r²SCAN predicts that a B substitutional on Ga paired with the N self-interstitial in alpha-gallium nitride (charge +3, Cs symmetry, local vibrational mode: the 8th highest of 13, mostly of atoms other than the defect's N and B, in a phonon gap) has a share of the mode's kinetic energy (on an N 1.46 Å from the defect's B) of 0.51, a share of the mode's kinetic energy (on an N 1.45 Å from the defect's B) of 0.11, a share of the mode's kinetic energy (on a nearby N) of 0.09 and a share of the mode's kinetic energy (on the defect's B) of 0.05.
RPBE on r²SCAN+rVV10 geometries predicts that the short-circuited Hf(0001)/Pca2_1-ZrO2(001)/Hf(0001) heterostructure (8-cation-layer monodomain film, sharp interfaces, hcp Hf electrodes strained to the film lattice, P referenced to cubic fluorite) (remark: the same calculation in r2SCAN+rVV10 missed its lab check; includes any change in the interface's bonding) has a change in the electron barrier on polarization switching (pointing away from the electrode minus toward it) of 0.16 eV.
r²SCAN+rVV10 gives the removal of one surface atom as RuBr4(g) on Ru(10-10) slab, initially bare, with Br surface coverage of 8.7 atoms per square nanometre (cell area 0.92 nm²) (remark: not checked against measurements; an upper bound; its electronic state is in doubt; r2SCAN+rVV10's magnetism here may be an artefact) a removal energy (at the easiest site found, with any ligands taken from the surface) of 9.03 eV.
r²SCAN gives a Se substitutional on O in monoclinic gallium oxide (4-coordinate O site, mean O–Ga bond length 2.01 Å, spin-only moments 1 μB (charge +5) and 0 μB (charge +4)) (remark: it has rearranged away from the named sites; one charge is never the lowest (negative U); an unsure charge correction; one charge would lose its carrier to a band; the host also self-traps holes; from an extrapolated curve; such barriers missed their lab check, and real ones can be far lower) a Marcus capture barrier (hole capture at charge +4) of 0.41 eV.
r²SCAN+rVV10//rev-vdW-DF2 gives the reaction SiH4* → SiH3* + H* on Ru/Si-terminated CsCl-type RuSi(110) precovered with 2.1 tmm per nm² (0.97 nm² cell, tmm: trimethylenemethane) (remark: the same calculation in rev-vdW-DF2 missed its lab check on clean surfaces' barriers; the clean surface's value is doubtful) an energy of the transition state less that on the clean surface, both relative to the gas of -0.05 eV.
PBEsol + transition-state theory with r²SCAN vibrations gives the Mo vacancy at the Si-terminated C11b MoSi2(112) surface (lowest-energy surface reconstruction found within the (1×1) cell) (remark: the same calculation in r2SCAN missed its lab check on pure metals' adatoms; its lowest form is Si vacancy plus Mo vacancy plus Si adatom; a lower path may exist; a lower form of the defect may exist; may depend on the cell's size; this form of the face wouldn't be stable in equilibrium) a log10 of the defect's own diffusion coefficient in cm²/s at 300 °C (across [11-1]) of -37.7.
rev-vdW-DF2 predicts that the reaction CHCHCHC* → CCHCHC* + H* on Al/Ru-terminated RuAl(110) has a C-H distance in the transition state (breaking bond) of 1.54 Å, a magnitude of the transition state's imaginary frequency (rigid slab) of 765 cm-1, a net Bader charge on the adsorbate in the transition state of -1.51 e and a zero-point correction to the forward barrier of -0.12 eV.
HSE gives N on O's site next to N on O's site in hexagonal La2O3 [P-3m1] (charge +3, spin 1/2, on the O site with 4 La at a mean 2.39 Å and the O site with 4 La at a mean 2.39 Å, about Ci symmetry) a net spin on all the La atoms of 0.07 electrons, a net spin on all the N atoms of 0.83 electrons and a net spin on all the O atoms of 0.10 electrons.
G0W0@ωB97X-D3(BJ)//ωB97X-D3(BJ) gives gaseous GeH2(vinyl) (name: dihydrido(vinyl)germanium) (remark: not checked against measurements) a binding energy of occupied level 13 (counted from the highest, with levels of like energy grouped) of 24.5 eV.
r²SCAN gives the fcc Cu Σ13 (320)[001] symmetric tilt GB with Ni at the boundary (substituted for Cu, areal solute concentration 4.34 atoms/nm²) (remark: the solute's site lies off the boundary plane) a shortest Ni-Cu distance of 2.35 Å, a Bader charge of the Ni solute of -0.08 e and an expansion normal to the boundary, relative to the clean one of -0.06 Å.
LAK on r²SCAN geometries predicts that an In atom (bonded to 5 O; 3.98 Å from the defect) at an O vacancy holding one H (charge +1; as H on metal; the missing O was bonded to 3 In; nearest metals In at 1.9 Å, In at 2.0 Å, In at 2.1 Å, In at 3.6 Å and In at 3.7 Å) in amorphous InZnO_x (In/Zn = 5/1) (remark: such values missed their lab check, which had only other elements; a learned potential made the glass) has a quadrupole coupling C_Q of ¹¹⁵In of 260 MHz.
LC-ωPBE-D3(BJ)/SMD//B3LYP-D4 gives the breaking of the silicon–silicon bond in SiHF2-SiH3 (a molecular model of silicon) by the F⁻ anion with the NH4⁺ cation in water (extra explicit H2O: 3, etchant: 1 mol/L, preassociated, mechanism: associative) (remark: this method missed its lab check; the change with temperature is unreliable) a log10 of the Eyring rate per bond in s⁻¹ (80 °C, 1 mol/L of preassociated etchant) of -0.3.
HSE06 on r²SCAN geometries gives a Ga atom (bonded to 4 O; 3.26 Å from the defect) at interstitial H (charge -1; as H on metal; nearest metals Zn at 1.7 Å, Ga at 1.7 Å, Zn at 2.5 Å, Ga at 2.9 Å and Ga at 3.1 Å) in amorphous GaZnO_x (Ga/Zn = 5/1) (remark: such values missed their lab check; a learned potential made the glass; usually not the lowest form at this charge) a quadrupole coupling C_Q of ⁷¹Ga of 14.5 MHz.
LAK on r²SCAN geometries gives a Zn atom (bonded to 5 O at 2.02 to 2.10 Å) in amorphous In-Zn oxide (In:Zn = 2:1) (defect-free, quenched sample 3) (remark: such values missed their lab check; a learned potential made the glass) a quadrupole coupling C_Q of ⁶⁷Zn of 21.3 MHz.
PBEsol on HSE06 geometries predicts that a Cl substitutional on O paired with a N substitutional on O in monoclinic zirconia (charge -1, spin 1/2, on the O site with 4 Zr at a mean 2.21 Å and the O site with 3 Zr at a mean 2.09 Å, about C1 symmetry, nucleus: O with 4 Zr at 2.15 to 2.28 Å, 3.75 Å from the atom with the most spin) (remark: the sign means little, as η is near 1) has a quadrupole coupling eQVzz/h of ¹⁷O of -0.40 MHz.
r²SCAN gives P interstitial migration in hexagonal vanadium disilicide [P6_222, #180] (kick-out path (P onto the Si site, Si ejected), highest saddle for diffusion in 3D, P bonded to 5 Si and 5 V, with off-lattice host Si) a shortest P-Si distance of 2.23 Å, a shortest P-V distance of 2.38 Å and a distance of P from the nearest ideal Si site (a vacated one) of 0.23 Å.